Computed values

Within PBE+D3, the (0001) facet of beta-Ge3N4 (6.2 Å thick) is found to have an E_vac − E_VBM of 6.22 eV.
Within DFT-PBEsol, NaCuO2 in Cmcm, No. 63 is found to have a lattice constant a of 3.647 Å, a length of lattice vector b of 10.81 Å and a length of lattice vector c of 5.345 Å.